compound & symmetry & case & method & result \\
\hline
ordered In0.25Ga0.25Al0.5P & #121 & (100)-oriented surface, 13.9 Å film & optB88-vdW & electron affinity 4.33 eV \\
Sr2Rh3Sn & #166 & Bi(Sn) center, 1 in 4 & DFT-LDA & density of states within about 0.4 eV of the Fermi level 0.630 states/eV per atom \\